BiSbTe3, Cl substitutional on Te (next to 2 Bi and 1 Sb) in a sheet, on 1 of 12 sublattice sites by GGA-PBEsol => unit-cell edge length a 4.260 Å, lattice parameter b 7.583 Å, separation of the outermost nuclei along the surface normal 7.353 Å, average distance from the dopant site to its 3 nearest neighbors 2.938 Å, change in the in-plane area per atom 1.334 %
ordered W0.5Mo0.5Se2, sheet by HSE06@PBE => theoretical E_gap 2.03 eV
monoclinic Al4N3F3 in #5 by PBE+D3(BJ) => CBM effective mass 0.36 mₑ
HfSTe, sheet by WC (remark: doubtful) => vacuum work function 4.77 eV
tetragonal SrNi2Ge2(100) surface in #139, 8.3-Å-thick slab by vdW-DF-C09 => vacuum work function 3.68 eV
rhombohedral Ga5AlAs3Sb3 in #146 by GGA-PBE => density of electronic states g(E) within roughly 0.4 eV on either side of the Fermi level 0.036 states/eV per atom
tetragonal VFeN2 in #115, Cr substitutional on vanadium, on 1 of 8 sublattice sites by GGA-PBEsol => unit-cell edge length a 3.052 Å, lattice parameter c 4.220 Å, average distance from the dopant site to its 4 nearest neighbors 1.845 Å, per-atom volume change ΔV/V0 -0.504 %
YLuO3 in P63/mmc, (11-20) surface, 5.5 Å film by GGA-PBEsol => average nearest-neighbor distance 2.122 Å, vertical distance between the film's topmost and bottommost nuclei 3.644 Å, minimum nearest-neighbour distance 2.028 Å
monoclinic YScNb2O8 in #3 by GGA-PBE => hole effective mass mh* harmonically averaged over directions 2.170 mₑ
trigonal In2GaAlN4 in #156 by optB88-vdW => theoretical smallest direct gap 0.534 eV
orthorhombic ordered Ge1.5Si1.5N4 in #44, neutral Ge vacancy (4-fold site), 28-atom simulation cell by GGA-PBEsol (remark: doubtful: the cell, or its vacuum, may be too small for this result) => theoretical largest gap near EF 1.259 eV, theoretical energy of the lowest unoccupied state relative to the highest occupied state 0.000 eV
orthorhombic TiGe2(010) surface in #71, 8.8-Å-thick slab by GGA-PBEsol => surface energy 1.55 J m⁻²
K6ZnS4 in P63mc by HSE06 hybrid DFT => theoretical largest gap near EF 3.077 eV, theoretical energy of the lowest unoccupied state relative to the highest occupied state 3.077 eV
trigonal InGaBAs3(11-20) surface in #156, 7.9-Å-thick slab by r2SCAN meta-GGA (remark: doubtful: it includes the strain energy of another functional's geometry) => surface energy 0.36 J m⁻²
ZrCuSi2 in P4/nmm, (100) surface, 5.5 Å film by GGA-PBEsol => density of electronic states g(E) within roughly 0.2 eV on either side of the Fermi level 0.562 states/eV per atom
ScGaO3 in R3c, (11-20) surface, 5.2 Å film by GGA-PBEsol => surface energy 1.31 J m⁻²
rhombohedral GeSb2Te4 in #160, sheet, layer count 1 by r2SCAN meta-GGA (remark: doubtful) => electron affinity χ 4.12 eV
monoclinic FePS3 in #12, sheet, N = 2 layers by rev-vdW-DF2 => cleavage energy Ecl 0.33 J m⁻²
L12 Co3Pt(111) surface, 4.2-Å-thick slab by GGA-PBEsol => vacuum work function 5.20 eV
KNaPbP2 in P-4m2 by GGA-PBE => density of electronic states g(E) within roughly 0.4 eV on either side of the Fermi level 0.429 states/eV per atom
monoclinic CdSe2O5(001) surface in #15, 7.8-Å-thick slab by GGA-PBEsol => surface energy 0.21 J m⁻²
hexagonal close-packed Ti, Ta on a lattice site, on 1 of 36 sublattice sites by GGA-PBE => substitution energy E_sub 0.35 eV
hexagonal ordered Mg0.75Cd0.25(0001) surface in #194, 12.7-Å-thick slab by revPBE+D3(BJ) => density of electronic states g(E) within roughly 0.2 eV on either side of the Fermi level 0.391 states/eV per atom
orthorhombic ordered Sn0.25Si0.25Ge0.5 in #44 by PET-MAD-S 1.6 (machine-learned potential) => ΔEf 0.07 eV/atom
triclinic ordered Si0.5Ge0.5 in #1, neutral Si vacancy (site 4 of 4), 32-site supercell, μ_Ge at the Ge-rich limit by r2SCAN meta-GGA (remark: doubtful: it includes the strain energy of another functional's geometry) => E_f 3.42 eV
hexagonal Ni3InBi in #187, Ga substitutional on In, on 1 of 6 sublattice sites by GGA-PBE => substitution energy E_sub -0.05 eV
monoclinic CSi3 in #10 by GGA-PBE => cell volume per atom 15.1 Å³ per atom
rhombohedral ScBi2AlO6 in #146, Ge substitutional on Bi (site 1 of 2), on 1 of 6 sublattice sites by r²SCAN+rVV10 => theoretical largest gap near EF 1.422 eV, theoretical energy of the lowest unoccupied state relative to the highest occupied state 0.775 eV
PdNi in Pmmn by GGA-PBE => bulk elastic modulus 174 GPa
monoclinic ordered Hf0.5Ti0.5O2(010) surface in #11, 5.5-Å-thick slab by SCAN (remark: doubtful: it includes the strain energy of another functional's geometry) => surface energy 1.25 J m⁻²
orthorhombic Sb2Se3 in #62, sheet, N = 3 layers by DFT-LDA => electron affinity χ 4.34 eV [measured: Sb2Se3 (Pnma): electron affinity 4.15 eV]
In2PAs in Pmn21, (100) surface, 8.6 Å film by r²SCAN+D3(BJ) (remark: doubtful: it includes the strain energy of another functional's geometry) => surface energy 0.74 J m⁻²